compound; symmetry; case; method; remark; result
Cu2ZnSiSe2Te2; Fmm2; -; HSEsol; -; theoretical energy band gap 0.96 eV
RbNa₂Bi; Fm3̄m; (110)-oriented surface, slab thickness = 14.1 Å; HISS; -; theoretical energy band gap 0.46 eV
W₂CoNi; C2/m; (010)-oriented surface, slab thickness = 8.3 Å; HISS; -; DOS within ~0.2 eV of EF 0.588 states/eV per atom
Pu₂Ir₃Rh₃B₄; P6/mmm; neutral B monovacancy (next to 6 Ir), 24-atom supercell, referenced to the pure elements; GGA-PBEsol; -; ΔEf 0.22 eV
TiCo₂Al₅; I4/mmm; neutral C interstitial defect, calculated in a cell of 32 atoms; DFT-LDA; -; DOS within ~0.4 eV of EF 0.454 states/eV per atom
AuSb₄Te₇; P3̄m1; Pb substituting for Sb (site 2 of 2), 1 in every 12 substituted; rVV10; -; substitution energy -0.37 eV
RbK₂P; Fm3̄m; (110)-oriented surface, slab thickness = 16.8 Å; HSE06 hybrid DFT; -; EA 1.80 eV
La5NO2Se4; C2/m; -; SevenNet-0 (machine-learned potential); -; Debye temperature ΘD from the average sound velocity 257.5 K
Ca8Sb5P; I-4; neutral Sb interstitial, 28-atom cell; r2SCAN meta-GGA; -; DOS within ~0.4 eV of EF 0.392 states/eV per atom
USi₃; Pm3̄m; (311)-oriented surface, slab thickness = 12.0 Å; LDA+SOC; -; work function φ 4.19 eV
Ti₆Mo₂Al₃Co; Cmmm; -; PET-OMat-S (machine-learned potential); -; formation energy per atom -0.34 eV atom⁻¹
BaLaNiRuO₆; I4̄; -; GGA-PBEsol; -; "DOS within ~0.2 eV of EF 0.239 states/eV per atom; spin polarization near the Fermi level 68.91 %; largest local magnetic moment (spin contribution) 1.615 μ_B"
CaLa₂Pd; Pnma; (110)-oriented surface, slab thickness = 9.0 Å; r2SCAN meta-GGA; -; DOS within ~0.2 eV of EF 1.197 states/eV per atom
InSn3Se4; P4/mmm; -; r²SCAN+SOC; -; DOS within ~0.4 eV of EF 0.202 states/eV per atom
CaZn3In4N4; I4mm; -; AM05; doubtful; DOS within ~0.4 eV of EF 0.415 states/eV per atom
KPO₂F₂; Pnma; Ge substituting for P, 1 in every 4 substituted; HSE06 hybrid DFT; doubtful: two programs disagree under PBEsol; substitution energy 5.19 eV
InPS₂Se₂; P1; -; HSE06 hybrid DFT; -; "a-axis lattice constant 5.942 Å; lattice constant b 5.945 Å; cell length c 6.175 Å"
RbScS2; R-3m; (11-20) surface, 5.7 Å film; r2SCAN meta-GGA; -; theoretical energy band gap 1.78 eV
NbMo4; I4/m; (100) surface, 3.5 Å film; HSE06 hybrid DFT; -; work function φ 4.22 eV
Pd₂Al; Pnma; -; HISS+SOC; -; theoretical energy band gap 0.00 eV
YPt₂Al; P6₃/mmc; (112̄0)-oriented surface, slab thickness = 10.8 Å; GGA-PBEsol; -; surface energy γ 1.63 J/m2
FeSi-type RuGe; -; Se substituting for Ru, 1 in every 16 substituted; BLYP; doubtful: it includes the strain energy of another functional's geometry; substitution energy 2.71 eV
Sr2NiGe; R3m; -; r2SCAN meta-GGA; -; DOS within ~0.4 eV of EF 0.821 states/eV per atom
PtCu₂Al; C2/m; (010)-oriented surface, slab thickness = 4.2 Å; DFT-LDA; doubtful: it includes the strain energy of another functional's geometry; surface energy γ 2.51 J/m2